NiFe [C2/m, no. 12], uniaxial strain ε = +1.6% along [001] by PET-OMat-S (machine-learned potential) => energy relative to the unstrained structure 1.955 meV atom⁻¹, uniaxial stress (tension positive) 3.523 GPa
ordered Sn0.2Si0.3Ge0.5 [I-4m2, no. 119], ε_biax = -2.4% in the (001) plane by DFT-PBEsol (remark: doubtful) => energy relative to the unstrained structure 11.09 meV atom⁻¹
AlB2 [P6/mmm, no. 191], under biaxial strain of +2.25% in the (10-10) plane, other dimensions fixed by WC => energy relative to the unstrained structure 12.45 meV atom⁻¹, mean in-plane normal stress in the tension-positive convention 9.652 GPa
Ba2HfPbO6 [P4/mmm, no. 123], under uniaxial strain of +4.5% in the [100] direction, other dimensions fixed by DFT-PBE => energy relative to the unstrained structure 20.70 meV atom⁻¹, uniaxial stress (tension positive) 8.913 GPa
ordered Sr0.5Ca0.5F2 [R-3m, no. 166], ε_biax = -1.5% in the (0001) plane by DFT-PBEsol => energy relative to the unstrained structure 2.641 meV atom⁻¹, mean in-plane normal stress in the tension-positive convention -1.955 GPa
wurtzite GaN, +3% [1-100]/[0001] shear strain by PET-OMat-S (machine-learned potential) => energy relative to the unstrained structure 3.439 meV atom⁻¹, shear stress τ 3.008 GPa
In4Al2P3Sb3 [P3m1, no. 156], under uniaxial strain of +2.25% in the [0001] direction, other dimensions fixed by DFT-r2SCAN => energy relative to the unstrained structure 5.148 meV atom⁻¹, uniaxial stress (tension positive) 2.491 GPa
ordered Hf0.5Zr0.5O2 [P21/m, no. 11], ε_biax = -1.5% in the (010) plane by PET-MAD-S 1.6 (machine-learned potential) => energy relative to the unstrained structure 5.006 meV atom⁻¹, mean in-plane normal stress in the tension-positive convention -4.944 GPa
GeSi2 [P-3m1, no. 164], ε_biax = -1.2% in the (0001) plane by PET-MAD-S 1.6 (machine-learned potential) => energy relative to the unstrained structure 3.610 meV atom⁻¹, mean in-plane normal stress in the tension-positive convention -2.344 GPa
BaMg2Pb2 [P4/nmm, no. 129], under biaxial strain of +1.5% in the (001) plane, other dimensions fixed by DFT-PBEsol => energy relative to the unstrained structure 2.971 meV atom⁻¹, mean in-plane normal stress in the tension-positive convention 1.116 GPa
SnBr4 [P21/c, no. 14], +2.25% [010]/[001] shear strain by PET-MAD-S 1.6+D3(BJ) (machine-learned potential) => energy relative to the unstrained structure 0.273 meV atom⁻¹, shear stress τ 0.111 GPa
C49-TiSi2, +4.5% [100]/[010] shear strain by PET-MAD-S 1.6 (machine-learned potential) => energy relative to the unstrained structure 10.12 meV atom⁻¹, shear stress τ 5.050 GPa
cubic perovskite PbSnO3 [Pm-3m, no. 221], uniaxial strain ε = +2% along [001] by DFT-PBEsol => energy relative to the unstrained structure 3.655 meV atom⁻¹, uniaxial stress (tension positive) 4.457 GPa
TlSe-type InGaSe2 [I4/mcm], -4.5% biaxial strain in the (100) plane by PET-OMAD-S (machine-learned potential) => energy relative to the unstrained structure 23.90 meV atom⁻¹, mean in-plane normal stress in the tension-positive convention -3.672 GPa
IrPtNi6Si8 [Pm, no. 6], ε_biax = +1.2% in the (001) plane by PET-OMat-S (machine-learned potential) => energy relative to the unstrained structure 2.841 meV atom⁻¹, mean in-plane normal stress in the tension-positive convention 2.910 GPa
GaTe, freestanding sheet, both in-plane lattice constants changed by +0.75% by PET-OMat-S (machine-learned potential) => energy relative to the unstrained structure 0.890 meV atom⁻¹, mean in-plane stress (σxx + σyy)/2 (negative in compression) 0.502 N/m